Compound; System; Method; Remark; Result
vapor-phase conversion of IrHF₅ and SiH₄ into IrH₂F₄ and SiH₃F by exchange of ligands; -; r2SCAN-D4//ωB97X-D3(BJ); "not checked against measurements; a species has a lower, rearranged form; strong spin-orbit coupling is left out"; enthalpy of reaction at 298 K -199.2 kJ mol⁻¹
the gas-phase abstraction Ru(CH2CHCH2)2(cod) + CH3 → Ru(cyclo[CH2CH2CHCHCH2CHCHCH])(CH2CHCH2)2 + CH4; cod: 1,5-cyclooctadiene; PBE0-D3(BJ)//ωB97X-D3(BJ); the same calculation in ωB97M-V missed its lab check on transition metals' reaction enthalpies; enthalpy of reaction at 298 K -35.6 kJ mol⁻¹
protonolysis reaction Ni(OH)Cl(g) + H₂O(g) → Ni(OH)₂(g) + HCl(g); -; r2SCAN-D4//ωB97X-D3(BJ); the same calculation in ωB97M-V missed its lab check on transition metals' reaction enthalpies; enthalpy of reaction at 298 K 74.1 kJ mol⁻¹
vapor-phase conversion of IrCl(CO)₃ into IrHClI(CO)₃ via HI oxidative addition; -; PBE0-D3(BJ)//ωB97X-D3(BJ); "the same calculation in ωB97M-V missed its lab check on transition metals' reaction enthalpies; the path may end in a higher isomer of the product"; enthalpy of reaction at 298 K -69.9 kJ mol⁻¹
gas-phase oxidative addition Rh(C2H4)Cp + PH3 → RhH(C2H4)(PH2)Cp; -; PW6B95-D3(BJ)//ωB97X-D3(BJ); the same calculation in ωB97M-V missed its lab check on transition metals' reaction enthalpies; enthalpy of reaction at 298 K -120.5 kJ mol⁻¹
the gas-phase ligand exchange Co(CH2CHCH2)(CO)3 + SiCl4 → CoCl(CO)3 + SiCl3CH2CHCH2; -; CCSD(T)//ωB97X-D3(BJ); "not checked against measurements; a large T1 diagnostic"; enthalpy of reaction at 298 K 68.5 kJ mol⁻¹
gas-phase reaction of Ti(CH₃)Cl₃ with (CH₃)₂NNH₂ to form Ti(CH₃N(CH₃)NH)Cl₃ by proton transfer and CH₄ elimination; -; ωB97M-V//ωB97X-D3(BJ); this method missed its lab check on transition metals' reaction enthalpies; "enthalpy of reaction at 298 K -161.6 kJ mol⁻¹; reaction Gibbs free energy (T = 100 °C, p = 1 bar) -146.1 kJ mol⁻¹; reaction Gibbs free energy (T = 200 °C, p = 1 bar) -141.4 kJ mol⁻¹; reaction Gibbs free energy (T = 300 °C, p = 1 bar) -136.7 kJ mol⁻¹; reaction Gibbs free energy (T = 400 °C, p = 1 bar) -131.8 kJ mol⁻¹"
gas-phase protolysis SiH3N(CH3)2 + (CH3)2NNH2 → SiH2(N(CH3)2)(NHN(CH3)2) + H2; -; CCSD(T)//ωB97X-D3(BJ); -; enthalpy of reaction at 298 K -63.2 kJ mol⁻¹
protonolysis reaction IrCl(CO)₃(g) + H₂O₂(g) → Ir(OOH)(CO)₃(g) + HCl(g); -; CCSD(T)//ωB97X-D3(BJ); the same calculation in ωB97M-V missed its lab check on transition metals' reaction enthalpies; enthalpy of reaction at 298 K 67.3 kJ mol⁻¹
protonolysis reaction InF₃(g) + HBr(g) → InBrF₂(g) + HF(g); -; CCSD(T)//ωB97X-D3(BJ); -; enthalpy of reaction at 298 K -82.5 kJ mol⁻¹
the gas-phase abstraction Ru(cod)(CO)3 + CH3 → Ru(cyclo[CH2CH2CHCHCH2CHCHCH])(CO)3 + CH4; cod: 1,5-cyclooctadiene; PBE0-D3(BJ)//ωB97X-D3(BJ); the same calculation in ωB97M-V missed its lab check on transition metals' reaction enthalpies; enthalpy of reaction at 298 K -83.4 kJ mol⁻¹
gas-phase protolysis Rh(hfac)(CO)2 + (CH3)2NNH2 → Rh(CH3N(CH3)NH)(CO)2 + Hhfac; Hhfac: hexafluoroacetylacetone (enol), hfac: hexafluoroacetylacetonate; PBE0-D3(BJ)//ωB97X-D3(BJ); the same calculation in ωB97M-V missed its lab check on transition metals' reaction enthalpies; enthalpy of reaction at 298 K 61.1 kJ mol⁻¹